DFT results

When MgTlBi [F-43m] is calculated with WC, the bulk modulus K is 36 GPa.
We ran WC on Zr3SiC [Pm-3m] and found that its electronic density of states near the Fermi level (within about 0.2 eV) is 0.766 states/eV per atom.
When Ca2O7Sn2Sr [#139] is calculated with r²SCAN, the atomic volume is 13.6 Å^3/atom.
When BeTe2Zn [#115] (-0.8% uniaxial strain along [110]) is calculated with GGA-PBEsol (remark: without LO-TO splitting), the highest phonon wavenumber at q = 0 (without LO–TO splitting) is 474 cm^-1.
We ran HISS on Bi2La4PSb [#10] and found that its atomic volume is 33.8 Å^3/atom.
When rock-salt MgSe [Fm-3m] (-2% biaxial strain in the (001) plane) is calculated with HSE, the calculated Eg (direct) is 3.660 eV. In the lab, unstrained MgSe (zinc blende, F-43m) shows a band gap of 4.05 eV (300 K).
We ran TPSS on magnesium germanium nitride [#160] (+0.5% uniaxial strain along [0001]) and found that its atomic volume is 12.1 Å^3/atom.
When Ga2In2N3Sb [#6] is calculated with HSE, the ΔEf is 0.07 eV per atom.
We ran HSE on BiInO3 [R3c] and found that its calculated Eg (direct) is 4.415 eV.
When CaF6Te [#12] is calculated with r²SCAN (remark: without LO-TO splitting), the highest phonon wavenumber at q = 0 (without LO–TO splitting) is 575 cm^-1.
We ran r²SCAN on Pb2Ge3SeTe4 [Imm2] and found that its theoretical density is 6.639 g/cm³, its mean distance to the closest neighbouring atom is 2.878 Å, its cell parameter a is 4.246 Å, its b-axis length is 6.141 Å, its lattice parameter c is 23.44 Å and its average distance from the Pb site to its 6 nearest neighbors is 3.199 Å.
When HfIr2Ti [#123] is calculated with GGA-PBEsol, the electron-phonon resistivity at 300 K is 22.3 μΩ cm.
We ran AM05 on In4PSb3 [Amm2] (on the lattice of Ga4PSb3) (remark: doubtful: the gap is so narrow that the bands may be crossed or inverted) and found that its calculated E_gap is 0.08 eV.
When KIF2 [P63/mmc] (-1.5% biaxial strain in the (10-10) plane) is calculated with HSE, the lattice parameter c is 12.43 Å, the theoretical density is 3.220 g/cm³, the mean distance to the closest neighbouring atom is 2.257 Å, the min. K–1NN distance is 2.734 Å, the maximum first-shell K–neighbour separation r_max is 2.767 Å and the out-of-plane strain ε⊥ for the (10-10) orientation is 1.420 %.
When Al6AsP3Sb2 [#156] (+1% uniaxial strain along [0001]) is calculated with HSE, the calculated E_gap is 0.83 eV.
When CsKLi2S2 [#99] is calculated with DD-RSH-CAM, the calculated Eg (direct) is 4.483 eV.